Computed values

r2SCAN+D3(BJ)-ATM run on La₂InGa (space group Fm3̄m), (110) surface, thickness t = 10.8 Å finished: vacuum work function = 2.8 eV
r2SCAN+rVV10+SOC run on Tl2Cu2HfSe4 (space group C2/m) (remark: doubtful: it includes the strain energy of another functional's geometry) finished: formation enthalpy = -0.7 eV per atom
r2SCAN+SOC run on LaPdAuIn (space group R3m), (112̄0) surface, thickness t = 9.4 Å finished: electronic density of states near the Fermi level (within about 0.2 eV) = 0.576 states/eV per atom
GGA-PBEsol run on TiPd, (010) thin film, ~11 Å thick, indexed on the ordered crystal's axes, outermost Pd replaced by Pt finished: vacuum work function = 4.3 eV
N12 run on CsK₃Ac₄Cl₁₆ (space group R3̄m) finished: calculated electronic band gap = 3.9 eV
LDA run on Ca₂AsH (space group P4/nmm), (001) surface, thickness t = 8.1 Å (remark: doubtful: it includes the strain energy of another functional's geometry) finished: E_surf = 0.7 J m-2
MS0 run on InGaAs₂ (space group P4̄m2), neutral V_Ga, 32-atom simulation cell, with respect to the elemental phases (remark: doubtful: it includes the strain energy of another functional's geometry) finished: formation energy E_f = 3.4 eV
r2SCAN+SOC run on D022 TaPd₃, Sc_Ta, 11.1% Sc doping finished: electronic density of states near the Fermi level (within about 0.4 eV) = 0.360 states/eV per atom
HSE06 run on CsRbCaCl₄ (space group I4mm), (100) surface, thickness t = 10.6 Å finished: calculated lowest direct bandgap = 6.059 eV
GGA-PBEsol run on HgZn₃SSe₃ (space group Cm), (010) surface, thickness t = 10.0 Å finished: electron affinity = 4.3 eV
mBEEF run on PbFe2P4O14 (space group P-1), S substituting for O (site 1 of 7), 1 in 28 (remark: not the ground state) finished: total magnetic moment per cell = 20 Bohr magnetons, highest spin magnetic moment among all atomic sites = 4.246 Bohr magnetons
rSCAN run on Cs₂TlSb (space group P2₁/m), (010) surface, thickness t = 4.7 Å (remark: doubtful: it includes the strain energy of another functional's geometry) finished: E_surf = 0.2 J m-2
GGA-PBEsol run on IrSn₄ (space group P4/nbm) (remark: without LO-TO splitting) finished: ω_max(Γ) = 164 1/cm
GGA-PBEsol run on Ti₄SbN₂S (space group P6̄m2), (112̄0) surface, thickness t = 6.4 Å finished: E_surf = 1.7 J m-2
r2SCAN+D3(BJ)-ATM run on LaLuCu₂O₂Se₂ (space group P4mm), neutral Cu_Lu, 32-atom supercell (remark: doubtful: the moment doesn't fit the electron count, so bands are partly filled on this k-mesh) finished: total magnetic moment per cell = 1.03 Bohr magnetons, highest spin magnetic moment among all atomic sites = 0.642 Bohr magnetons
HSE06 run on Zr2Rh2Au (space group P4/mbm), Mo substituting for Zr, 1 in 12 finished: electronic density of states near the Fermi level (within about 0.4 eV) = 0.490 states/eV per atom
GLLB-SC run on Ba2CP2Br2 (space group C2/m) finished: calculated electronic band gap = 3.0 eV
r²SCAN run on MoCoNi2 (space group Cmcm), (001) surface, 4.1 Å film finished: vacuum work function = 5.2 eV
HISS run on Sc₂O₂ClBr (space group Pmm2), two-dimensional (2D) nanosheet, 2L finished: calculated electronic band gap = 5.5 eV
HSE06 run on Cs₂UO₄ (cesium uranate) (space group I4/mmm), (100) surface, thickness t = 4.4 Å finished: calculated electronic band gap = 3.6 eV
HSE12 run on Ta₂Se₃ (space group P2₁/m), (010) surface, thickness t = 6.7 Å finished: vacuum work function = 4.8 eV
HSE03 run on CdInPS (space group R3m), (112̄0) surface, thickness t = 4.1 Å (remark: doubtful: it includes the strain energy of another functional's geometry) finished: E_surf = 0.4 J m-2
PBEsol+D3 run on Ga₂GeO₅ (space group Pnnm) (remark: doubtful: it includes the strain energy of another functional's geometry) finished: formation enthalpy = -1.8 eV per atom
TM run on LaPo (lanthanum polonide) (space group Fm3̄m) finished: average volume per atom = 36 A^3/atom
r²SCAN run on Au₄Cu₄In (space group I4/m), (100) surface, thickness t = 4.0 Å finished: mean nearest-neighbour (NN) spacing = 2.499 Å, extent of the slab's atomic coordinates along the surface normal = 3.064 Å, shortest interatomic distance d_min = 2.318 Å
GGA-PBEsol run on CuMoO₄ (copper molybdate) (space group Cmcm), (110) surface, thickness t = 9.6 Å finished: magnetic moment per atom = 0.2 μ_B/atom
GGA-PBEsol run on CuZn₂GaTe₄ (space group I4̄2m), Bi_Te, 1 out of 16 finished: substitutional energy = 1.4 eV
MACE-MPA-0 (machine-learned potential) run on CeCo₃B₂ (space group P6/mmm), neutral Co_B, 36-atom simulation cell, with respect to the elemental phases finished: formation energy E_f = 2.2 eV
GGA-PBEsol run on Co₂Cu₃Al₂ (space group R3m) finished: average volume per atom = 12 A^3/atom
vdW-DF-cx run on ScHf₂Zr₃N₆ (space group C2/m), (010) surface, thickness t = 14.4 Å finished: electronic density of states near the Fermi level (within about 0.2 eV) = 0.372 states/eV per atom
GGA-PBEsol run on Ba₂Nb₅O₉ (space group P4/mmm), W_Nb (5-fold site), 1 out of 10 (remark: doubtful) finished: electronic density of states near the Fermi level (within about 0.4 eV) = 0.216 states/eV per atom
vdW-DF-C09 run on BaHfS₃ (barium hafnium sulfide) (space group R3̄c), (101̄0) surface, thickness t = 6.1 Å (remark: doubtful: it includes the strain energy of another functional's geometry) finished: E_surf = 1.0 J m-2